Calculated properties

Compound	Case	Functional	Remark	net Al deposition per ALD cycle at 100 °C [atoms/nm²]	net Cu deposition per ALD cycle at 100 °C [atoms/nm²]
thermal ALD of CuAl on Al/Cu-terminated η2-CuAl(001) (axes b < c < a) from [Cu(Me-amd)]2, then Al(CH3)3, then H2	doses: 10 Pa for 2 s then 100 Pa for 10 s then 100 Pa for 10 s, with 5 s purges, Me-amd: N,N'-dimethylacetamidinate	a mean-field microkinetic model on optB88-vdW//rev-vdW-DF2 (worse than guessing on published processes)	this model missed its lab check; growth from the precursor alone may be false; the precursor already loosens a ligand as it lands; the model has no sink for the precursor's carbon, so any that stays limits growth; saturation is unsure, as dense layers rebuild the surface; no growth of CuAl, with solid C favoured; that may be false, as this functional puts deposition too far uphill	0.00	0.0053